Within DFT (r2SCAN), B2NaO2Sc2 [R-3m] is found to have a net magnetization of 0.00 μB/atom.
Within r2SCAN, at 300 K with vibrations, HfO6Pt2 [P42/mnm] is found to have a V(300 K) from r2SCAN with phonon contributions of 11.57 Å³/atom.
Within DFT (r2SCAN), Li3MgNO4U [Cm] is found to have a maximum phonon frequency ω_max at the Gamma point (no NAC) of 678 1/cm, a relative contribution of the strongest band to the total infrared intensity of 39 %, a band strength A of the most intense infrared absorption of 4243 km/mol per formula unit, a total IR intensity per unit volume of 106.08 km/mol per Å³ and a position of the strongest IR band of 553 1/cm.
Within DFT-PBEsol, O6Sn2Zr [P42/mnm] is found to have a net magnetization of 0.00 μB/atom.
Within DFT (r2SCAN), B8O2Sc5Ti [P2/m] is found to have an enthalpy of formation of -1.54 eV per atom.
The (10-1) surface of CaCO3 [Cc] was studied in DFT (r2SCAN), where its surface energy per unit area equals 0.81 J/m². Experiment gives CaCO3 (R-3c) a surface energy of 0.23 J/m² (single crystal, 298 K).
Within hybrid DFT (HSE06), HfO6Pb2Ti [R3m] is found to have a computed band gap E_g of 3.91 eV.
Within hybrid DFT (HSE06), HfO6Sn2Ti [R3] is found to have a computed direct band gap of 2.89 eV.